PBEsol gives MnAlSbS (No. 160) (remark: not the ground state) a density of states within about 0.2 eV of the Fermi level of 0.195 states/eV per atom, a mean Fermi velocity of 1.800 10⁵ m/s, a spin polarisation near the Fermi level of -67.31 % and a largest spin moment on one atom of 4.123 μB.
DD-PBE0 predicts that NbNO2F6 (No. 12) (at 1 GPa) has a theoretical smallest direct gap of 9.219 eV.
PET-OMat-S (machine-learned potential) predicts that Nb2Mn3Pd (No. 194) has a formation energy of -0.15 eV per atom.
r2SCAN gives W2Ru (No. 139) a volume of 15.4 Å³ per atom.